Computed values

Crystal; Space group; Method; Result
Er7Ni2Te2; Imm2; r²SCAN; "minimum erbium–nickel bond distance d_min 2.75 Å; minimum erbium–tellurium bond distance d_min 3.10 Å"
Ce2NiPuS5; Cmc2_1; r²SCAN; "Ni local moment -0.75 μ_B; Pu local moment 4.59 μ_B"